Computed values

Formula, Case, Method, Remark, Result
(0001) surface of graphite, "one impact of a neutral 56 eV Ar atom, incident along the normal, aimed at a point 0.1 Å from the highest C atom, on a line that passes 0.10 Å from C at the top and 1.36 Å from C at the top, slab at 0 K, depths below the host's highest atom, negative above it", r2SCAN molecular dynamics, "the total energy wasn't well conserved; one trajectory, not a mean", ΔE_pot(t = 0.8 fs) -0.03 eV; ΔE_pot(t = 4.7 fs) 0.20 eV; ΔE_pot(t = 8.7 fs) 2.30 eV; ΔE_pot(t = 12.9 fs) 11.28 eV; ΔE_pot(t = 16.7 fs) 24.08 eV; ΔE_pot(t = 18.7 fs) 24.37 eV
bare Si(100)-p(2×2) surface with asymmetric dimers, "one impact of a neutral 50 eV Ar atom, at normal incidence, aiming point 0.1 Å from the highest Si atom, line of incidence 0.10 Å from surface Si and 1.82 Å from Si at a depth of 1.4 Å, substrate at 0 K, depths relative to the highest substrate atom, positive into the substrate", r2SCAN molecular dynamics, "one trajectory, not a mean", ΔE_pot(t = 0.8 fs) 0.02 eV; ΔE_pot(t = 5 fs) 0.19 eV; ΔE_pot(t = 9.2 fs) 1.11 eV; ΔE_pot(t = 13.5 fs) 3.87 eV; ΔE_pot(t = 18.1 fs) 18.43 eV; ΔE_pot(t = 19.2 fs) 20.04 eV
adsorbate-free W(100), "one impact of a neutral 15 eV He atom, normal impact, aim point at in-plane distances of 1.29 and 1.64 Å from two outermost-layer W atoms, sample at 0 K, depths referenced to the topmost host atom, negative outward", r2SCAN molecular dynamics, "one trajectory, not a mean", ΔE_pot(t = 100.8 fs) 2.17 eV
adsorbate-free Pt(111), "one impact of a neutral 6.8 eV Xe atom, target at 0 K, bombarded at 30° to the normal, line of incidence 1.11 and 1.77 Å from two Pt atoms in the top surface plane, depth zero at the highest host atom, negative on the vacuum side", r2SCAN molecular dynamics, "one trajectory, not a mean", ΔE_pot(t = 1.3 fs) -0.05 eV; ΔE_pot(t = 24 fs) -0.10 eV; ΔE_pot(t = 44.4 fs) -0.10 eV; ΔE_pot(t = 65 fs) 0.16 eV; ΔE_pot(t = 86.3 fs) 1.13 eV; ΔE_pot(t = 117.8 fs) 3.93 eV
β-Si3N4(10-10) with 4.5 NH2 and 4.5 NH per nm², "recoil ejection of Si(NH2) from the surface, kick along the outward normal to the group Si(NH2) as a whole, which has 3 Si-N bonds to the surface and whose Si lies 2.23 Å below the highest atom, 1.32 nm² cell at 0 K, one trajectory after a recoil of 18.95 eV", r2SCAN molecular dynamics, -, ΔE_pot(t = 65.93 fs) 13.70 eV; ΔE_pot(t = 79.98 fs) 14.79 eV; ΔE_pot(t = 96.18 fs) 14.42 eV
"Si0.5Ge0.5(100)-(2×1), with one H on each dimer atom, then modified (H replaced by F: 1.6 per nm²)", "recoil ejection of SiF from the surface, recoil: 7.469 eV to whole SiF, direction: outward normal, Si-Ge bonds to surface: 3, depth of group's Si below highest atom: 1.53 Å, cell: 1.22 nm², temperature: 0 K, one trajectory", r2SCAN molecular dynamics, -, ΔE_pot(t = 10.3 fs) 1.07 eV; ΔE_pot(t = 20.8 fs) 2.86 eV; ΔE_pot(t = 32.8 fs) 4.21 eV; ΔE_pot(t = 49.3 fs) 4.74 eV; ΔE_pot(t = 65.8 fs) 4.96 eV; ΔE_pot(t = 86.8 fs) 5.36 eV
adsorbate-free Cu(111), "one impact of a neutral 25 eV Ar atom, normal impact, aim point at in-plane distances of 0.71 and 1.90 Å from two outermost-layer Cu atoms, sample at 0 K, depths referenced to the topmost host atom, negative outward", r2SCAN molecular dynamics, "one trajectory, not a mean", ΔE_pot(t = 38 fs) 7.18 eV; ΔE_pot(t = 52.6 fs) 9.96 eV; ΔE_pot(t = 67.2 fs) 8.82 eV; ΔE_pot(t = 80.5 fs) 11.22 eV; ΔE_pot(t = 106.3 fs) 12.59 eV; ΔE_pot(t = 119.2 fs) 12.82 eV
(101) face of low-cristobalite SiO₂ carrying 4.9 F atoms per nm², "recoil ejection of SiF from the surface, recoil: 24.24 eV to whole SiF, direction: outward normal, Si-O bonds to surface: 3, depth of group's Si below highest atom: 1.45 Å, cell: 1.63 nm², temperature: 0 K, one trajectory", r2SCAN molecular dynamics, -, ΔE_pot(t = 5.45 fs) 2.92 eV; ΔE_pot(t = 11.11 fs) 7.66 eV; ΔE_pot(t = 18.4 fs) 12.02 eV; ΔE_pot(t = 26.95 fs) 14.78 eV; ΔE_pot(t = 37.5 fs) 16.62 eV; ΔE_pot(t = 48.12 fs) 16.83 eV
m-HfO₂(1̄11) fluorinated to 18.3 F atoms/nm², "one impact of a neutral 50 eV Ar atom, incident along the normal, aimed at a point 0.1 Å from the middle of the widest gap between the top atoms, on a line that passes 1.73 Å from F 1.0 Å above the top and 1.85 Å from F 0.3 Å above the top, slab at 0 K, depths below the host's highest atom, negative above it", r2SCAN molecular dynamics, "one trajectory, not a mean", ΔE_pot(t = 111.7 fs) 20.53 eV; ΔE_pot(t = 153.7 fs) 20.00 eV
"monolayer of MoS2, with one top S in 16 missing", "recoil ejection of S from the surface, single recoil event of 6.603 eV, outermost S knocked outward at 0° to the surface normal, 3 S-Mo bonds to the substrate, 1.40 nm² supercell at 0 K", r2SCAN molecular dynamics, -, ΔE_pot(t = 8.73 fs) 1.40 eV; ΔE_pot(t = 19.5 fs) 3.55 eV; ΔE_pot(t = 34.84 fs) 5.26 eV; ΔE_pot(t = 54.41 fs) 5.73 eV; ΔE_pot(t = 84.14 fs) 6.04 eV
initially clean Ru(0001) with 5.3 H atoms added per nm², "recoil ejection of H from the surface, single recoil event of 3.034 eV, outermost H knocked outward at 0° to the surface normal, 3 H-Ru bonds to the substrate, 0.76 nm² supercell at 0 K", r2SCAN molecular dynamics, -, ΔE_pot(t = 2.3 fs) 0.56 eV; ΔE_pot(t = 5.06 fs) 1.62 eV; ΔE_pot(t = 9.04 fs) 2.45 eV; ΔE_pot(t = 14.02 fs) 2.73 eV
bare Mo(110), "one impact of a neutral 35 eV Ar atom, incident along the normal, on a line that passes 0.87 Å from Mo at the top and 0.84 Å from Mo 2.1 Å below the top, slab at 0 K, depths below the host's highest atom, negative above it", r2SCAN molecular dynamics, "one trajectory, not a mean", ΔE_pot(t = 29.3 fs) 14.16 eV; ΔE_pot(t = 38.1 fs) 12.85 eV; ΔE_pot(t = 59.6 fs) 9.78 eV; ΔE_pot(t = 69 fs) 11.80 eV; ΔE_pot(t = 78.2 fs) 14.48 eV; ΔE_pot(t = 96.6 fs) 14.08 eV
surface obtained by adding 5.6 Cl atoms per nm² to the bare (100) face of TiN, "recoil ejection of Cl from the surface, T = 0 K, cell area A = 0.71 nm², E_recoil = 4.23 eV, outward and ⊥ surface, outermost Cl bound to 1 surface Ti, single trajectory", r2SCAN molecular dynamics, -, ΔE_pot(t = 12.9 fs) 1.00 eV; ΔE_pot(t = 24.48 fs) 1.94 eV; ΔE_pot(t = 40.99 fs) 2.82 eV; ΔE_pot(t = 60.64 fs) 3.23 eV; ΔE_pot(t = 88.71 fs) 3.09 eV
bare MgO(100), "recoil ejection of O from the surface, kick 25° from the outward normal at a random open azimuth to the O atom, which has 5 O-Mg bonds to the surface and is outermost, 1.41 nm² cell at 0 K, one trajectory after a recoil of 13.17 eV", r2SCAN molecular dynamics, -, ΔE_pot(t = 43.91 fs) 8.99 eV; ΔE_pot(t = 54.09 fs) 9.31 eV; ΔE_pot(t = 64.94 fs) 9.86 eV